Calculated properties

| compound | symmetry | method | remark | energy relative to the composition-weighted average of BaCaAg₂Te₂F₂ and BaCaAg₂S₂F₂ in their P4mm forms [meV per atom] |
|---|---|---|---|---|
| BaCaAg₂TeSF₂ | Imm2, #44 | SevenNet-l3i5 (machine-learned potential) | doubtful: the cell and its end members may not have kept one structure | 13.26 |
| Ba₂Ca₂Ag₄TeS₃F₄ | I4mm, #107 | PBEsol+D3(BJ) | doubtful: it includes the strain energy of another functional's geometry | 29.61 |